1. LiHgI3 (lithium mercury iodide) (space group C2/m, monoclinic): LDA formation energy -0.9 eV per atom
2. BaVZnF6 (space group P312): LDA (remark: doubtful: the gap is so narrow that the bands may be crossed or inverted) computed band gap 0.1 eV